DFT results

- amorphous InGaZnO<sub>4</sub>, Zn atom (bonded to 5 O; 3.00 Å from the defect) at interstitial H (charge -1; as H on metal; nearest metals In at 1.8 Å, In at 2.0 Å, Ga at 2.7 Å, Zn at 2.7 Å and Zn at 3.0 Å): HSE06 on r²SCAN geometries (remark: such values missed their lab check; a learned potential made the glass; usually not the lowest form at this charge; includes a lasting rearrangement of the glass) quadrupole coupling C_Q of ⁶⁷Zn 30.4 MHz